DFT results

Formula & Space group & System & Theory & Remark & Result \\
\hline
InGaSe3 & Cmc2_1, No. 36 & 2D sheet, 2L & r2SCAN+D3(BJ) & - & electron affinity 4.8 eV \\
Ta3Ru2Al (110) surface & P4/mmm, No. 123 & slab thickness = 4.2 Å & r2SCAN & - & density of states within about 0.2 eV of the Fermi level 0.994 states/eV per atom \\
Na4NpO5 & I4/m, No. 87 & - & HISS & - & magnetic moment 0.1 μB/atom \\
MnFeCo2Ni4 & P-4m2, No. 115 & Mo(Mn), 1 in every 4 substituted & MACE-MPA-0 (machine-learned potential) & - & substitution energy 0.4 eV \\
IrCo & I41/amd & - & PBEsol & - & magnetic moment 0.4 μB/atom \\
Ba3NiO4 & R-3c, No. 167 & - & PBEsol & - & largest spin moment on one atom 1.231 μB \\
Ca2H3Br (10-10) surface & P-3m1, No. 164 & slab thickness = 10.0 Å & HISS & doubtful: it includes the strain energy of another functional's geometry & surface energy 0.9 J/m2 \\
ordered CdS0.5Te0.5 & P3m1, No. 156 & N(S) (site 2 of 3), 1 in every 9 substituted & r2SCAN & - & computed widest gap near the Fermi level 0.641 eV; computed gap between filled and empty levels 0.000 eV \\
MgHf2Ni4Al & P-3m1, No. 164 & - & r2SCAN & - & volume 15 Å³/atom \\
IrAsTe (001) surface & P2_13, No. 198 & slab thickness = 9.2 Å & r2SCAN & - & ionization potential 4.9 eV \\
Zr2S & P-3m1 & (11-20) surface, 3.5 Å film & r2SCAN & - & mean distance to the nearest neighbour 2.579 Å; distance between the film's outermost nuclei 2.950 Å; shortest distance between two atoms 2.579 Å \\
Sr3Au4Al2 & C2/m & (010) surface, 9.1 Å film & HISS & - & density of states within about 0.2 eV of the Fermi level 0.392 states/eV per atom \\